| compound | symmetry | system | theory | remark | density of states within about 0.4 eV of the Fermi level [states/eV per atom] |
|---|---|---|---|---|---|
| Ti4AlCN2 | P3m1, No. 156 | substitutional Mn on the Ti site (Mn_{Ti}) (site 6 of 8), Mn doping level: 12.5% | DFT-PBEsol | doubtful | 0.496 |